First-principles data

Compound	Space group	Case	Method	Result
ordered ZnS0.5Se0.5	Pmn2_1, no. 31	+1.6% biaxial strain in the (010) plane, other dimensions held	PBE+D3(BJ)	strain energy 5.185 meV per atom; ⟨σ∥⟩ (tension positive) 2.403 GPa
TiAl3-type VPt3	-	-3% uniaxial strain along [110], other dimensions held	PET-OMat-S (machine-learned potential)	strain energy 19.37 meV per atom; uniaxial tensile stress (negative in compression) -14.64 GPa